First-principles data

Formula  Space group  System  Functional  Remark  Result
SrMg3La2  P4/mmm  -  PET-OMat-S (machine-learned potential)  -  volume 33 Å³ per atom
(100) tetragonal Ti4Nb4Ir surface  I4/mmm  9.6 Å thick layer  DFT (LDA)  -  density of states within about 0.2 eV of the Fermi energy 1.179 states/eV per atom
(10-11) trigonal ordered W0.5Mo0.5Ru3 surface  P-3m1  8.3 Å thick layer  PET-OMAD-S (machine-learned potential)  -  surface formation energy 3.0 J m-2
(101) tetragonal LaPd4Sn2 surface  I4/mcm  8.8 Å thick layer  DFT-HSE06  -  density of states within about 0.2 eV of the Fermi energy 0.440 states/eV per atom
tetragonal ordered IrGa0.75Al0.25  P4/mmm  neutral Al-on-Ga antisite defect (Al_Ga) (site 2 of 2), 32-site supercell, all Δμ = 0 relative to the elemental phases  MS-PBEl  doubtful: it includes the strain energy of another functional's geometry  defect formation energy -1.1 eV
monoclinic BaYBSe4  P21/m  Sr dopant on a Ba site (Sr_Ba), site fraction 1/8  DFT-r2SCAN  -  length of lattice vector a 6.478 Å; lattice parameter b 6.710 Å; lattice parameter c 8.576 Å; average of the 8 shortest interatomic distances from the doping site 3.303 Å; volumetric strain based on volume per atom -0.568 %
orthorhombic Nb2MoSiGe  Pmc21  -  DFT-r2SCAN  -  calculated VBM–CBM gap 0.0 eV
hexagonal ordered Sr0.5Ca0.5Ni2Sn  P-6m2  neutral missing Ni atom (v_Ni) (7-fold site), supercell of 32 atoms  DFT-HSE06  -  density of states within about 0.4 eV of the Fermi energy 0.461 states/eV per atom